Computed values

Compound & Symmetry & Theory & Enthalpy of formation [eV atom⁻¹] \\
\hline
tetragonal Sr2MgAg3Sb4 & P-4m2, no. 115 & r²SCAN+rVV10 & -0.6 \\